First-principles data

pristine α-Al2O3(0001), reaction AlMe2* → AlMe* + Me* (further dissociation; following AlMe3 → AlMe2* + Me*; the grafted Al is bonded to three O of the surface), surface supercell of 1.37 nm² by r²SCAN+rVV10 -> R(Al-C) in the transition-state geometry, bond broken 2.55 Å, lower limit of the transition-state imaginary frequency 83 1/cm